Calculated properties

Q: What does r2SCAN+rVV10 give for a surface Hf atom (bonded to 6 O, and to O of the adsorbate; 2.0 Å below the adsorbate-free surface's top heavy atom) beside intact adsorbed H2O on hydroxyl-terminated monoclinic HfO2 (-111) (terminal OH: 2.3 nm⁻², bridging OH: 2.3 nm⁻², H2O: 2.3 nm⁻²) (0.76 nm⁻² coverage)?
A: The min. Hf-O bond distance is 2.04 Å, the longest Hf–O bond is 2.23 Å and the Hf–O bond length to the adsorbate is 2.28 Å.